Compound, Symmetry, System, Functional, Result
Al2 Cu2 Fe1 Hf2 Pd1, Pmm2, "gold on the palladium site, 1 in 4", r2SCAN, cell length a 4.384 Å; lattice constant b 4.380 Å; unit cell dimension c 6.297 Å; average bond length at the dopant site (8 nearest neighbors) 2.757 Å; relative change in volume per atom 0.644 %
In3 Pd2, P-3m1, "tin on the palladium site, 25% Sn", r2SCAN, cell length a 4.501 Å; unit cell dimension c 6.449 Å; average bond length at the dopant site (11 nearest neighbors) 3.432 Å; relative change in volume per atom 13.31 %
Al2 In1 Y1, P4/mmm, -, r2SCAN, cell length a 4.394 Å; unit cell dimension c 4.312 Å; density ρ 5.139 g cm⁻³; average nearest-neighbor distance 3.078 Å; average nearest-neighbor distance around In (CN = 12) 3.088 Å
ordered Mg0.25Cd0.25Zn0.5O, Cmmm, "nitrogen on the oxygen site (next to 2 Cd, 2 Mg and 2 Zn), 1 in 16", r2SCAN, cell length a 6.209 Å; lattice constant b 8.709 Å; unit cell dimension c 3.110 Å; average bond length at the dopant site (6 nearest neighbors) 2.196 Å; relative change in volume per atom 0.539 %
Rb2NbF6, P-3m1, "O substituting for F, 8.33% O", r2SCAN, cell length a 6.065 Å; unit cell dimension c 4.739 Å; mean nearest-neighbor distance d_NN of the dopant site 1.755 Å; relative change in volume per atom 0.764 %
In4 Sb1 Te3, I4/mmm, "bromine on the tellurium site (site 2 of 2), 1 in 12", r2SCAN, cell length a 6.206 Å; unit cell dimension c 12.36 Å; average bond length at the dopant site (6 nearest neighbors) 3.166 Å; relative change in volume per atom 0.633 %
ordered Ga0.75Al0.25Sb, C222_1, -, r2SCAN, cell length a 12.29 Å; lattice constant b 12.29 Å; unit cell dimension c 6.144 Å
CdHg2Te3, Pmm2, "Se substituting for Te (site 2 of 4), 1 in 12", r2SCAN, cell length a 4.631 Å; lattice constant b 13.88 Å; unit cell dimension c 6.522 Å; average bond length at the dopant site (4 nearest neighbors) 2.713 Å; relative change in volume per atom -1.436 %
AlB2-type NbB2, -, "cadmium on the niobium site, 1 in 8", r2SCAN, cell length a 3.094 Å; unit cell dimension c 3.416 Å; average bond length at the dopant site (12 nearest neighbors) 2.509 Å; relative change in volume per atom 2.332 %
Hf2 N3 Zr2, R3m, -, r2SCAN, cell length a 3.207 Å; unit cell dimension c 31.83 Å
Fe1 Mn2 Ni2, C2/m, -, PBEsol, cell length a 4.251 Å; lattice constant b 2.458 Å; unit cell dimension c 10.21 Å; density ρ 8.899 g cm⁻³; average nearest-neighbor distance 2.422 Å; average nearest-neighbor distance around Fe (CN = 12) 2.470 Å
K1 Pt1 Rb1 Te2, Imm2, "sodium on the rubidium site, 1 in 8", HSE06, cell length a 3.998 Å; lattice constant b 8.059 Å; unit cell dimension c 10.54 Å; average bond length at the dopant site (17 nearest neighbors) 4.042 Å; relative change in volume per atom -1.246 %